Simulation summary

With DFT-r2SCAN, we obtain for Se substituting for P (site 1 of 2) in GaAlPSb [Pm] (1 in 8) an energy of substitution of 0.6 eV.
With DFT-PBEsol, we obtain for a Sb dopant on a Si site in dizirconium silicide [I4/mcm] (1 of 8 replaced) an energy of substitution of 0.6 eV.